First-principles data

With DFT (LDA), we obtain for TaMoAuPt (Pmmm) (on the lattice of TaMoRhPt) a theoretical band gap E_g of 0.00 eV.